First-principles data

| Compound | Symmetry | System | Theory | Volume per atom [Å³/atom] |
|---|---|---|---|---|
| Au$_{3}$CuSn$_{4}$ | P2/m, monoclinic | (010) plane strained biaxially by -1.6% | PET-MAD-S 1.6 (machine-learned potential) | 21.6 |
| In$_{2}$GaN$_{3}$ | P3m1, trigonal | - | DFT (PBEsol) | 14.1 |